| Compound | Case | Theory | Hirshfeld net atomic charge on each aluminum [e] | Lowest Br Hirshfeld atomic charge [e] | Maximum Hirshfeld partial charge among the Br atoms [e] | Hirshfeld spin density on each aluminum atom | Lowest integrated spin density on a single Br atom (Hirshfeld partitioning) | max. Hirshfeld spin on any one Br atom |
|---|---|---|---|---|---|---|---|---|
| gaseous [(AlBr3)2]⁺ | doublet, cation of: aluminium tribromide dimer | ωB97X-D3(BJ) | 0.37 | -0.07 | 0.12 | 0.01 | 0.00 | 0.48 |